DFT results

[PBEsol] S diffusion along the coincident-site Cu(111)/SiO2(0001) heterointerface (O-terminated α-quartz SiO2), lattices matched 4:1 by surface cells, in-plane rotation 0°, SiO2 lattice strained to fit by 2.8% and 2.8% (remark: the same calculation in r2SCAN missed its lab check; an idealized interface): energy of the substitutional S above the most stable state of S there = 0.12 eV, energy of the pair of substitutional S and a vacancy on Cu sites above the most stable state of S there = 0.00 eV, energy of the S interstitial or interstitialcy above the most stable state of S there = 0.61 eV